crystal, symmetry, theory, magnetic moment [μB/atom]
MnZn2, Fd-3m, r2SCAN, 0.00
K2TiSe3, Cmc21, PBE, 0.00